{"formula": "the second intermediate in the aqueous cleavage of the Ge-O bond of GeF3-OSiH3 (a cluster model of SiGe's oxide) by HF", "case": "3 further explicit waters, etchant at 1 mol/L, associative path; at this point: adduct", "xc": "B3LYP-D4/C-PCM", "Ge–O distance to the leaving group [angstrom]": 1.879}
{"formula": "gaseous GaHMeCl", "case": "name: chlorohydrido(methyl)gallium", "xc": "ωB97M-V//ωB97X-D3(BJ)", "IP_vert [eV]": 10.52}
{"formula": "Sn_Ni defect 5.0 Å beneath the Ni/Si-terminated (010) surface of NiSi", "case": "axes b < a < c", "xc": "rev-vdW-DF2", "remark": "this method missed its lab check on pure metals", "substitution energy (Sn taken from solid α-Sn, Ni returned to ferromagnetic solid Ni) [eV]": 3.97}
{"formula": "ZrHg3", "sg": "Pm-3m, No. 221", "case": "r2SCAN structure", "xc": "LAK + Boltzmann transport with a constant relaxation time", "remark": "the same calculation in r2SCAN missed its lab check on Hall coefficients for a constant mean free path; the lattice has imaginary phonons at 295 K in one or more functionals; the mean Hall coefficient's sign depends on the scattering that is assumed", "ordinary low-field Hall coefficient RH at 295 K (negative for electrons) [×10⁻¹⁰ m³/C]": -2.53}
{"formula": "a-InGaO (In:Ga = 1:5)", "case": "108 O atoms, defect-free, quenched sample 1", "xc": "LAK on r²SCAN geometries", "remark": "such values missed their lab check; a learned potential made the glass", "average magnitude of the ¹⁷O quadrupole coupling constant C_Q over all O atoms [MHz]": 4.49, "⟨abs(C_Q)⟩ of ¹⁷O over the 91 sites with 3 metal–O bonds each [MHz]": 4.86, "⟨abs(C_Q)⟩ of ¹⁷O over the 16 sites with 4 metal–O bonds each [MHz]": 2.38}
{"formula": "amorphous In-Ga-Zn oxide (In:Ga:Zn = 2:2:1)", "case": "O atom (bonded to 3 Ga; 2.12 Å from the defect) at interstitial H (charge +1; as a hydroxyl; nearest metals Ga at 2.4 Å, In at 2.5 Å, Ga at 2.5 Å, Zn at 2.6 Å and Ga at 2.9 Å)", "xc": "r2SCAN", "remark": "not checked against measurements; a learned potential made the glass; without the cell's charged background, about 0.2 eV higher per unit of positive charge; with the core hole its sign may differ", "initial-state O 1s core-level shift (CLS) from the mean O binding energy in the defect-free film [eV]": 0.87, "O 1s BE shift (initial state only, same atom, defective minus pristine) [eV]": 0.22}
{"formula": "θ-Al2O3", "sg": "C2/m", "case": "interstitial Cl, in the lowest form on its migration path", "xc": "PBEsol", "remark": "not checked against measurements", "lowest principal value of the defect elastic dipole, q = -1, Fermi energy at the valence-band maximum (expansion positive) [eV]": 3.4, "middle eigenvalue of the elastic dipole tensor, charge state -1, EF at the valence band maximum (positive for lattice expansion) [eV]": 26.4, "P1 in the -1 charge state for EF = Ev (elastic dipole principal values ordered P1 ≥ P2 ≥ P3, positive for dilatation of the crystal) [eV]": 36.3}
{"formula": "bare amorphous InGaZnO4", "case": "surface Ga atom (bonded to 4 O, and to Cl of the adsorbate; 2.1 Å below the adsorbate-free surface's top heavy atom) beside intact adsorbed HfCl4, coverage 0.86 per nm²", "xc": "PBEsol ΔSCF on r²SCAN+rVV10 geometries", "remark": "its lab check passed, but had no case like this; one small patch, and a learned potential made the glass", "Ga 2p3/2 binding energy shift relative to the substrate peak [eV]": 0.55}
{"formula": "CuAl", "sg": "C2/m, No. 12", "case": "randomly located aluminum vacancy defects (V_Al), 3.0 per 100 lattice sites, or 6% of the Al sites, atoms at rest, averaged over directions", "xc": "PBEsol + Kubo-Greenwood", "remark": "not checked against measurements", "residual electrical resistivity [μΩ-cm]": 22.6, "ratio of residual resistivity ρ0 to defect content [μΩ cm per % of sites]": 7.5}
{"formula": "β polymorph of Ga2O3 (C2/m) with 9.5×10²⁰ chlorine atoms per cm³ in place of 1.67% of its oxygen atoms", "case": "periodic array of neutral dopants, site beside 3 Ga (1 of them tetrahedral), at the undoped r2SCAN lattice, no spin-orbit coupling", "xc": "r2SCAN", "remark": "not checked against measurements", "VBM shift upon doping, with host-core alignment [eV]": -0.005, "unfolded weight at the valence band edge Ev [%]": 96, "Cl contribution to the valence band maximum [%]": 1.4, "conduction-band shift ΔEc relative to the undoped crystal, aligned at the host cores [eV]": -0.003, "retained spectral weight at the conduction band minimum (CBM) [%]": 99, "Cl character of the CBM [%]": 0.8}
{"formula": "non-crystalline In–Ga–Zn oxide with [In]:[Ga]:[Zn] = 1:1:4", "case": "Zn atom (bonded to 4 O; 3.81 Å from the defect) at an O vacancy (charge +2; the missing O was bonded to 2 Ga and 1 Zn; nearest metals Zn at 2.6 Å, Ga at 3.0 Å, Zn at 3.1 Å, Ga at 3.1 Å and In at 3.1 Å)", "xc": "r2SCAN", "remark": "such values missed their lab check; a learned potential made the glass; includes a lasting rearrangement of the glass", "⁶⁷Zn NQCC (C_Q) [MHz]": 18.1, "EFG asymmetry parameter η": 0.88}
{"formula": "surface-bound SiH3SiHSiH3 on PtSi (011) in the b < a < c axis setting, Si-terminated", "xc": "rev-vdW-DF2", "remark": "this method missed its lab check", "formation energy w.r.t. SiH4(g) + H2(g) [eV]": -1.16}